Simulation summary

InGeSbO6 (space group P42nm), at 600 K
functional: r2SCAN
a-axis lattice thermal conductivity: 8.3 W/mK
lattice thermal conductivity κl in the b direction: 8.3 W/mK
κL along c: 9.3 W/mK

Al4BaAs2O12 (space group I4/m, No. 87), at T = 600 K
functional: r2SCAN
a-axis lattice thermal conductivity: 5.2 W/mK
lattice thermal conductivity κl in the b direction: 5.2 W/mK
κL along c: 7.3 W/mK

SnBa2OF6 (space group Cc, No. 9), at T = 300 K
functional: r2SCAN
phononic part of the thermal conductivity: 1.2 W/mK
lattice thermal conductivity without isotope scattering: 1.2 W/mK
κL at 100 nm grain size: 1.1 W/mK
lattice heat diffusivity: 0.55 mm²/s
heat capacity at constant volume (Cv): 2.26 MJ/(m³ K)
heat-capacity-weighted anharmonic phonon linewidth as a percentage of frequency: 5.4

BaZn3B2O6F2 (space group P-3, No. 147), at T = 600 K
functional: r2SCAN
a-axis lattice thermal conductivity: 1.5 W/mK
lattice thermal conductivity κl in the b direction: 1.5 W/mK
κL along c: 1.1 W/mK

TaCa2Na3O6 (space group Fddd, No. 70), at T = 300 K
functional: r2SCAN
phononic part of the thermal conductivity: 4.5 W/mK
lattice thermal conductivity without isotope scattering: 4.5 W/mK
κL at 100 nm grain size: 3.0 W/mK
lattice heat diffusivity: 1.7 mm²/s
heat capacity at constant volume (Cv): 2.66 MJ/(m³ K)
heat-capacity-weighted anharmonic phonon linewidth as a percentage of frequency: 2.1

LaFe3B4O12 (space group R32, No. 155), at T = 300 K
functional: r²SCAN+U
phononic part of the thermal conductivity: 4.2 W/mK
lattice thermal conductivity without isotope scattering: 4.2 W/mK
κL at 100 nm grain size: 3.6 W/mK
lattice heat diffusivity: 1.6 mm²/s
heat capacity at constant volume (Cv): 2.57 MJ/(m³ K)
heat-capacity-weighted anharmonic phonon linewidth as a percentage of frequency: 2.0

BiMgBa2As (space group Cmc2_1, No. 36), at T = 600 K
functional: r²SCAN+rVV10
a-axis lattice thermal conductivity: 1.4 W/mK
lattice thermal conductivity κl in the b direction: 0.63 W/mK
κL along c: 0.95 W/mK

Gd2SnI2 (space group P-3m1), at 600 K
functional: r²SCAN+rVV10
a-axis lattice thermal conductivity: 2.3 W/mK
lattice thermal conductivity κl in the b direction: 2.3 W/mK
κL along c: 0.34 W/mK

murdochite-type MnNi6O8, at T = 300 K
functional: r²SCAN+U
phononic part of the thermal conductivity: 17 W/mK
lattice thermal conductivity without isotope scattering: 17 W/mK
κL at 100 nm grain size: 7.7 W/mK
lattice heat diffusivity: 5.0 mm²/s
heat capacity at constant volume (Cv): 3.35 MJ/(m³ K)
heat-capacity-weighted anharmonic phonon linewidth as a percentage of frequency: 1.6

AcHS (space group P6_3/mmc, No. 194), at T = 300 K
functional: r2SCAN
a-axis lattice thermal conductivity: 8.6 W/mK
lattice thermal conductivity κl in the b direction: 8.6 W/mK
κL along c: 7.7 W/mK

ZnCaBaP2 (space group Cmc2_1, No. 36), at T = 300 K
functional: r²SCAN+rVV10
a-axis lattice thermal conductivity: 4.2 W/mK
lattice thermal conductivity κl in the b direction: 1.6 W/mK
κL along c: 2.2 W/mK

rosiaite-type SrSb2O6, at T = 300 K
functional: r2SCAN
phononic part of the thermal conductivity: 10 W/mK
lattice thermal conductivity without isotope scattering: 10 W/mK
κL at 100 nm grain size: 6.9 W/mK
lattice heat diffusivity: 4.8 mm²/s
heat capacity at constant volume (Cv): 2.12 MJ/(m³ K)
heat-capacity-weighted anharmonic phonon linewidth as a percentage of frequency: 0.96